Simulation summary

Compound & Symmetry & System & Method & Zero-frequency dielectric constant ε(0) given to AMSET & Effective polar optical phonon energy [meV] \\
\hline
Sc$_{3}$InS$_{6}$ & C2/c, #15 & temperature: 900, bands: hse06, carriers: holes, doping: 19 & phonons at Γ and the response to a field (r²SCAN) & 20.7 & 40 \\